At the HSE06+D3 level, triclinic C16H10ZnN4O2 (No. 2) (under uniaxial strain of -1.2% in the [100] direction) shows a calculated lowest direct bandgap of 3.495 eV, a strain energy per atom of 0.133 meV/atom and a uniaxial stress (+ tensile, − compressive) of -0.033 GPa.
At the PBEsol level, trigonal BiGaO6Te (No. 149) shows a bulk modulus B of 145 GPa.